Within HSE06 at r2SCAN's lattice, a H–Ti defect pair (H_i–Ti_Si) in β-silicon nitride in P63/m (charge state -2, Cs symmetry) is found to have an average H–Si bond length (2 bonds of the defect H, 84-site supercell, single k-point) of 1.749 Å.
Within HSE06 at r2SCAN's lattice, a H–vacancy defect pair (H_i–Vac_O) in sinoite (disilicon dinitride oxide) (charge state +1, Cs symmetry) (remark: the H fills the vacancy) is found to have a mean H–Si distance (defect H to 2 Si neighbours) of 1.707 Å.
H in an interstitial position (H_i) in zircon-type hafnium silicate (C_2h-symmetric defect with net charge -1) was studied in r2SCAN meta-GGA, where its mean H–Si distance (defect H to 2 Si neighbours) equals 1.603 Å and its total spin magnetic moment equals 0 μB.
An O–H defect pair (O_i–H_i) in diamond cubic silicon in Fd-3m (charge state +1, Cs symmetry) was studied in HSE06 at r2SCAN's lattice, where its average H–Si bond length (2 bonds of the defect H, 64-site supercell, single k-point) equals 1.602 Å and its average O–Si bond length (2 bonds of the defect O, 64-site supercell, single k-point) equals 1.631 Å.